DFT results

HSE06 on r²SCAN geometries gives an O atom (bonded to 2 In, 1 Ga and 1 Zn at 1.88 to 2.31 Å) in amorphous InGaZnO4 with a low mass density of 4.75 g cm⁻³ (quenched, defect-free, sample ID 2) (remark: such values missed their lab check; a learned potential made the glass) a quadrupole coupling C_Q of ¹⁷O of -2.51 MHz.